First-principles data

Ge2Si4Ti2W (C2/m), lattice parameters set to WMo2Ge2Si4 values
functional: DFT-r2SCAN
nearest-neighbor distance averaged over all atoms: 2.605 Å
average of the 10 shortest interatomic distances from the Ti site: 2.658 Å

Ba2GaNbO6 (P4/mmm), under uniaxial strain of -2.4% in the [100] direction, other dimensions fixed
functional: DFT-HSE06
nearest-neighbor distance averaged over all atoms: 2.113 Å
shortest bond length from Ba to its first coordination sphere: 2.699 Å
largest Ba–ligand distance in the first coordination shell: 3.001 Å

L10 FePt, under +3% shear between [110] and [001]
functional: DFT-r2SCAN
nearest-neighbor distance averaged over all atoms: 2.645 Å
shortest bond length from Fe to its first coordination sphere: 2.645 Å
largest Fe–ligand distance in the first coordination shell: 2.729 Å

cubic O2Zn, under uniaxial strain of +3% in the [111] direction, other dimensions fixed
functional: DFT-HSE06
nearest-neighbor distance averaged over all atoms: 1.686 Å
shortest bond length from Zn to its first coordination sphere: 2.126 Å
largest Zn–ligand distance in the first coordination shell: 2.142 Å

PbZnTe2 (R3m), +2% biaxial strain in the (0001) plane, other dimensions held
functional: HSE06+D3
nearest-neighbor distance averaged over all atoms: 2.800 Å
shortest bond length from Zn to its first coordination sphere: 2.599 Å
largest Zn–ligand distance in the first coordination shell: 3.058 Å

CaPt2ZnGe (P4/nmm), on the lattice of CaPt2ZnSi
functional: DFT-r2SCAN
nearest-neighbor distance averaged over all atoms: 2.581 Å
average of the 5 shortest interatomic distances from the Ge site: 2.467 Å

thortveitite-type Ge2In2O7, biaxial ε_∥ = -1.2%, (100) plane
functional: DFT-HSE06
remark: doubtful: two programs disagree under PBEsol
nearest-neighbor distance averaged over all atoms: 1.806 Å
shortest bond length from O to its first coordination sphere: 1.719 Å
largest O–ligand distance in the first coordination shell: 1.746 Å

Au4Ti (Pnma), +1.5% biaxial strain in (001), no Poisson relaxation
functional: DFT-r2SCAN
nearest-neighbor distance averaged over all atoms: 2.789 Å
shortest bond length from Au to its first coordination sphere: 2.774 Å
largest Au–ligand distance in the first coordination shell: 3.031 Å

La2O12Sr2W2Zn (R-3), lattice parameters set to Ba2La2ZnW2O12 values
functional: DFT-HSE06
nearest-neighbor distance averaged over all atoms: 2.050 Å
average of the 6 shortest interatomic distances from the Sr site: 2.617 Å

S2SeTeZn4 (Pm), -2.4% biaxial strain in (001), no Poisson relaxation
functional: DFT-HSE06
nearest-neighbor distance averaged over all atoms: 2.365 Å
shortest bond length from Se to its first coordination sphere: 2.392 Å
largest Se–ligand distance in the first coordination shell: 2.451 Å

CaSnO3 (R-3), +0.75% shear strain between [1-100] and [11-20]
functional: DFT-r2SCAN
nearest-neighbor distance averaged over all atoms: 2.106 Å
shortest bond length from O to its first coordination sphere: 2.058 Å
largest O–ligand distance in the first coordination shell: 2.465 Å

INZr, 2D form
functional: DFT-PBEsol
nearest-neighbor distance averaged over all atoms: 2.514 Å
thickness d from the bottommost to the topmost atom: 5.867 Å
cell length a: 3.765 Å
average of the 4 shortest interatomic distances from the Zr site: 2.117 Å

CdPb2S2Se (Imm2), under +1.5% shear between [001] and [100]
functional: DFT-HSE06
nearest-neighbor distance averaged over all atoms: 2.779 Å
shortest bond length from S to its first coordination sphere: 2.663 Å
largest S–ligand distance in the first coordination shell: 3.094 Å

CLu3P (Cmcm), lattice parameters set to Sc3CP values
functional: DFT-r2SCAN
nearest-neighbor distance averaged over all atoms: 2.377 Å
average of the 2 shortest interatomic distances from the Lu site: 2.320 Å

Co2Cr (Cmcm), +2% biaxial strain in (001), no Poisson relaxation
functional: DFT-r2SCAN
nearest-neighbor distance averaged over all atoms: 2.439 Å
shortest bond length from Cr to its first coordination sphere: 2.441 Å
largest Cr–ligand distance in the first coordination shell: 2.520 Å

Al4CoRu3 (I4/mmm), +1.5% biaxial strain in (110), no Poisson relaxation
functional: DFT-r2SCAN
nearest-neighbor distance averaged over all atoms: 2.570 Å
shortest bond length from Al to its first coordination sphere: 2.563 Å
largest Al–ligand distance in the first coordination shell: 3.057 Å